Calculated properties

a-In–Ga–Zn–O with cation ratio In:Ga:Zn = 3:1:1, In atom (bonded to 6 O at 2.10 to 2.36 Å), defect-free quenched configuration #4 | LAK on r²SCAN geometries (remark: such values missed their lab check, which had only other elements; a learned potential made the glass) | nuclear quadrupole interaction constant C_Q(¹¹⁵In): -201 MHz
gaseous GeCl4(NH3)⁻, doublet, in loosely held pieces, anion of: amminetetrachlorogermanium | ωB97X-D3(BJ) | closest Ge-Cl distance: 2.210 Å | r(Ge-N): 3.418 Å
tetragonal Cu8BaP4 in I4/m, r2SCAN-relaxed structure | r²SCAN + SOC + Boltzmann transport with a constant mean free path (remark: not checked against measurements) | three-axis average of the transverse orbital MR at a field-mean free path product of 100 T nm: 2.1 % | three-axis average of the transverse orbital MR at a field-mean free path product of 1000 T nm: 48 % | orbital Δρ∥/ρ0 averaged over three axes at Bℓ = 100 T·nm: 1.0 % | orbital Δρ∥/ρ0 averaged over three axes at Bℓ = 1000 T·nm: 21 %
HfO2/SiO2 doped with Al on (001)-oriented Si, model's 13 Si atoms bonded to four O in the amorphous SiO2 on the channel's lower face in a stack | PBEsol on HSE06 geometries (remark: atoms' shifts narrowly missed their lab check; one small model of the interface; the frozen core made Si's shifts 12% too large in test molecules; includes this model's interface dipole) | mean initial-state ΔBE(Si 2p) relative to the Si interior average: 1.70 eV | minimum initial-state Si 2p core-level shift relative to the mean line inside the Si: 1.08 eV | maximum initial-state Si 2p core-level shift relative to the mean line inside the Si: 2.33 eV
rhodium–tungsten neutral-atom pair in isolation, lowest state identified, atoms colliding head-on, vs. initial relative kinetic energy | scalar-relativistic CCSD(T) (remark: not checked against measurements; less sure, as one determinant describes the pair poorly) | classical turning point at 300 eV: 0.945 Å
gas-phase dissociative ionization e⁻ + TiCl2(OEt) → TiCl2 + OEt⁺ (rearranged) + 2 e⁻ | r²SCAN-D4//ωB97X-D3(BJ) (remark: not checked against measurements) | thermochemical threshold Eth(0 K): 11.01 eV
the reaction Al(C2H5)2I* → Al(C2H5)I* + C2H5* on Al/Sc-terminated Al3Sc(111) | RPBE//rev-vdW-DF2 (remark: this method puts whole depositions too far uphill; an adsorbate has partly split) | energy of reaction with all species adsorbed separately: 0.02 eV
a free-standing (0001) film of 6 cation layers cut from wurtzite (P63mc) AlN, 2×2 cell, with 2 × (F⁻ added on the positive face and H⁺ added on the negative face) per 33 Å² cell | r²SCAN+rVV10 (remark: not checked against measurements; sensitive to the arrangement of H; the k-mesh can miss a band edge) | electron affinity χ of the positively poled surface, referenced to the bulk conduction band minimum: 2.94 eV | bulk-referenced electron affinity (negative polarization face): 2.44 eV
an extra La atom in hydrogenated amorphous carbon (a-C:H) with 36% H, charge 0, mean over cells | DD-PBE0 on r²SCAN geometries (remark: not checked against measurements; the glass is a bond-switching model; a lower path may be missing; charge or spin leaves the guest in some cells) | ΔE‡ for 10 Å migration from the lowest-energy site: 2.79 eV
HCl-induced splitting of Si(OSiH3)2F-OSiH3 (SiO2 model cluster) at its Si–O bond under aqueous conditions, associative mechanism, 3 additional explicit waters, preformed etchant complex at 1 mol/L | ωB97M-V/C-PCM//B3LYP-D4 (remark: this method missed its lab check) | ΔG(separated reactants → reactant complex) at 25 °C: 28.2 kJ/mol | G_rel of the intermediate (adduct, 25 °C, separated reactants as reference): 84.7 kJ/mol | Gibbs free energy of TS2 (Si–O bond cleavage with H transfer) relative to the separated reactants at 25 °C: 92.2 kJ/mol | relative Gibbs energy of the post-reaction complex (25 °C, separated reactants as zero): 83.8 kJ/mol
gas-phase dissociative ionization e⁻ + BF3(PMe3) → BF3 + PMe3⁺ + 2 e⁻ | PBE0-D3(BJ)//ωB97X-D3(BJ) (remark: not checked against measurements) | thermochemical threshold Eth(0 K): 8.35 eV
gas-phase reaction AlEt3(NH3) → AlEt3 + NH3 | ωB97M-V//PBE0-D3(BJ) in PySCF (remark: this method missed its lab check) | BDE_298: 99.0 kJ/mol
adsorbed PF3 on β-phase Mo2N(001) with a mixed Mo–N termination | RPBE//rev-vdW-DF2 (remark: the same calculation in rev-vdW-DF2 missed its lab check on binding energies; some starts fell apart, so it may be short-lived) | harmonic ΔG_ads at 200 °C, 10 Pa: 0.48 eV | harmonic ΔG_ads at 300 °C, 10 Pa: 0.73 eV | harmonic ΔG_ads at 400 °C, 10 Pa: 0.97 eV
a-ZrSiO4, reaction Zr-O + H2O → Zr-OH + H-O of one molecule with one Zr-O bond, one scissile bond of 2.02 Å chosen for a low-energy product, 6 O around the attacked Zr, 3 Zr around the leaving O at 92° and 159° to the scissile bond | r²SCAN+rVV10 (remark: a learned potential made the glass; the attacked bond doesn't fully break) | calculated Γ-point electronic gap of the cell in the reaction's final state: 4.13 eV
2×1-reconstructed Si(100) with both atoms of each dimer terminated by one H apiece, reaction HfCp2Me2 → Hf(C5H5)2Me* + Me* (opening one of the surface's Si-Si bonds; HfCp2Me2 = bis(cyclopentadienyl)dimethylhafnium), 1.18 nm² periodic slab, gas held at 10 Pa | transition-state theory on r²SCAN+rVV10 (remark: this method missed its lab check on sticking probabilities; a lower path may exist; with estimated vibrations) | base-10 logarithm of the per-site net rate in s⁻¹ at 150 °C, assuming no competing reactions: -22.5 | base-10 logarithm of the per-site net rate in s⁻¹ at 250 °C, assuming no competing reactions: -18.6 | base-10 logarithm of the per-site net rate in s⁻¹ at 350 °C, assuming no competing reactions: -16.0 | base-10 logarithm of the per-site net rate in s⁻¹ at 450 °C, assuming no competing reactions: -14.1
cubic CoSi in P213, Mo substitutional on Co (Mo_Co) | RPBE + defect scattering theory (remark: not checked against measurements; only the initial slope, as a whole at.% may add far less) | residual resistivity per atomic percent in the dilute limit: 662 μΩ cm per at.%
gaseous Te(iPr)Cl, name: chloro(isopropyl)tellurium | CCSD(T)//ωB97X-D3(BJ) (remark: not checked against measurements) | vertical IE: 8.18 eV | adiabatic ionization energy: 8.13 eV | EA_v: 0.34 eV | electron affinity E(optimized neutral) − E(optimized anion): 1.47 eV | E(neutral) − E(anion) at the anion's equilibrium geometry: 2.43 eV
a-SiO2 (4.1 OH/nm²), etch step (*O)3SiF + SF4(g) → (*O)2SiF2 + *OSF3 (SF4 breaking the Si-O back bond), cleavage of the 1.60 Å bond of the Si initially coordinated by F at 1.58 Å and O at 1.60, 1.61 and 1.63 Å, cell area 1.45 nm² | HSE06-D3(BJ)//r²SCAN+rVV10 with a CCSD(T) cluster correction (remark: r2SCAN+rVV10 missed its lab check on barriers; one patch of a glass that a learned potential made; one site of one small amorphous model; the reference surface relaxed to a lower form; the surface is metastable, as it has a lower form) | ΔE‡ relative to the adsorbed reactants: 1.05 eV | TS energy relative to isolated reactants: 0.54 eV | ΔE‡_rev: 0.26 eV | overall reaction barrier, taken as the greatest climb from any state to one after it: 1.05 eV
gaseous Sn(SH), name: (sulfanyl)tin | ωB97X-D3(BJ) | ω_1 (harmonic, 3 modes in ascending order): 364 cm^-1 | ω_2 (harmonic, 3 modes in ascending order): 613 cm^-1 | ω_3 (harmonic, 3 modes in ascending order): 2737 cm^-1
tetragonal (P42/nmc) phase of Hf0.5Zr0.5O2 doped with Eu on 6.25% of cation sites, with 1.56% of the O sites vacant for charge compensation, cell and ions relaxed to zero stress, single Hf15Zr15Eu2O63 SQS cell | r2SCAN (remark: not checked against measurements; the tetragonal cell is distorted, and is tetragonal only on average) | tr(ε∞)/3: 4.84
low-k organosilicate glass (SiCOH) with a 2:3 CH3:Si ratio (Si27C18O45H54 supercell), reaction Si-O + NH3 → Si-NH2 + H-O of one molecule with one Si-O bond, single site chosen for a low-energy transition state: bond length 1.64 Å, Si under attack with 3 O and 1 C neighbors, departing O with 2 Si neighbors and a bond angle of 130° | r²SCAN+rVV10 (remark: this method missed its lab check on reaction energies; the glass is a bond-switching model) | change in Gibbs free energy on reaction at 1 bar per gaseous species and 25 °C: 0.69 eV | change in Gibbs free energy on reaction at 1 bar per gaseous species and 400 °C: 1.29 eV | change in Gibbs free energy on reaction at 1 bar per gaseous species and 900 °C: 2.04 eV
gas-phase reaction GeMe3(NHEt) → GeMe3 + NHEt | a collision-limit estimate on ωB97M(2)//PBE0-D3(BJ) (remark: not checked against measurements) | log₁₀ of the upper-bound high-pressure-limit rate coefficient in s⁻¹ at 200 °C: -19.5 | log₁₀ of the upper-bound high-pressure-limit rate coefficient in s⁻¹ at 300 °C: -12.7 | log₁₀ of the upper-bound high-pressure-limit rate coefficient in s⁻¹ at 400 °C: -8.0
a-InGaZnO4 model prepared by cooling at 3 K/ps, O atom (bonded to 2 In and 2 Zn; 3.61 Å from the defect) at interstitial H (charge +1; as a hydroxyl; nearest metals Ga at 2.4 Å, In at 2.6 Å, Zn at 2.7 Å, Zn at 2.7 Å and Ga at 2.9 Å) | r2SCAN (remark: such values missed their lab check; a learned potential made the glass) | C_Q (e²qQ/h) of ¹⁷O: -2.84 MHz | asymmetry parameter η of the electric field gradient tensor: 0.33
first intermediate in the aqueous cleavage of the Si-O bond of SiF3-OSiH3 (a cluster model of SiO2) by F⁻ with NH4⁺, 3 further explicit waters, etchant at 1 mol/L, its parts already together, associative path; at this point: adduct | ωB97M-V/SMD//B3LYP-D4 | Wiberg bond order (WBO) of the silicon–oxygen bond to the leaving group: 0.68 | q_IAO(central Si): 2.04 e | intrinsic atomic orbital (IAO) charge of the departing oxygen: -1.01 e
4H-SiC, Se substitutional on C (Se_C), 4H, C(h) site, neutral defects at 1×10²⁰ cm⁻³, directionally averaged | PBEsol (partly with r²SCAN force constants) + T-matrix and Boltzmann transport (remark: the same calculation in r2SCAN missed its lab check; from a small supercell, whose images affect the defect strongly) | lattice thermal conductivity (LTC) at T = 200 K: 247 W/(m K) | lattice thermal conductivity (LTC) at T = 400 K: 115 W/(m K) | lattice thermal conductivity (LTC) at T = 600 K: 79.7 W/(m K)
V/1T-ZrS2 monolayer with one upper-face S monovacancy (one V atom, no substrate), adsorption minimum, atom coming from beneath the sheet | r²SCAN+rVV10 (remark: the spin state depends on the k-mesh) | m_Hirshfeld(V): 1.03 μ_B | total magnetisation: 1 μ_B
a-In–Ga–Zn–O with cation ratio In:Ga:Zn = 2:1:3, In atom (bonded to 6 O at 2.09 to 2.39 Å), defect-free quenched configuration #1 | r²SCAN with semicore states (remark: such values missed their lab check, which had only other elements; a learned potential made the glass) | nuclear quadrupole interaction constant C_Q(¹¹⁵In): 127 MHz
protonolysis intermediate (TiI4 + N2H4 → Ti(NH2NH)I3 + HI, gas phase), multiplicity = 1, with the newly formed Ti-N bond, the pre-existing H-N bond and no other reacting bond | r²SCAN-D4//ωB97X-D3(BJ) (remark: not checked against measurements) | H_rel (298 K, separated reactants as zero): -34.9 kJ/mol
the gas-phase dissociative electron attachment e⁻ + RhF3 → RhF2⁻ + F | B2GP-PLYP-D3(BJ)//ωB97X-D3(BJ) (remark: not checked against measurements) | thermochemical threshold Eth(0 K): -0.17 eV
amorphous Ga2O3, Ga atom (neighbours O at 1.82, 1.83, 1.87 and 1.88 Å; nearest metal Ga at 2.90 Å; 4.58 Å from the defect) at an O vacancy holding one H (charge 0; as H on metal; the missing O was bonded to 4 Ga; nearest metals Ga at 1.6 Å, Ga at 2.0 Å, Ga at 2.2 Å, Ga at 2.2 Å and Ga at 3.3 Å) | LAK on r²SCAN geometries (remark: not checked against measurements; a learned potential made the glass; it may ionize in a larger cell; the isotropic part lacks core polarization; this form is never the stable one in HSE06) | ⁶⁹Ga isotropic hyperfine coupling constant: 98.0 MHz | ⁶⁹Ga principal HFCC (smallest in magnitude): 93.0 MHz | ⁶⁹Ga hyperfine coupling Ayy (intermediate-magnitude principal value): 94.0 MHz | principal value of A(⁶⁹Ga) with the largest magnitude: 106 MHz
a free-standing (001) film of 6 cation layers cut from non-polar orthorhombic (Pbcn) ZrO2, indexed on a 5.0 × 5.6 × 5.2 Å cell, with 2 H2O taken up on each face per 28 Å² cell | HSE06 on r²SCAN+rVV10 geometries (remark: not checked against measurements) | total energy of the corresponding bulk phase relative to the bulk m-phase (P21/c): 112.1 meV per cation
the aqueous cleavage of the Si-Si bond of Si(SiH3)2(OH)-SiH3 (a cluster model of silicon) by water (helped by H3PO4), 3 further explicit waters, etchant at 1 mol/L, direct path with no adduct | ωB97M-V/SMD//B3LYP-D4 (remark: this method missed its lab check) | Gibbs free energy barrier at 25 °C (largest rise from the reactants or any preceding minimum): 124.7 kJ/mol | log10 k (Eyring, per bond, k in s⁻¹, 25 °C, 1 M etchant): -9.0 | log_10 of the second-order transition-state theory rate constant per bond in M⁻¹ s⁻¹ (25 °C, dilute limit): -9.0